First-principles data

cubic YCu₃Ru₄O₁₂ (space group Im3̄, no. 204) by r²SCAN+U -> formation energy -1.43 eV per atom
Ge2WO5 (space group P21/c) by DFT (r2SCAN) -> density 5.36 g/cm³, energy above competing phases 216 meV/atom, cohesive energy 5.37 eV/atom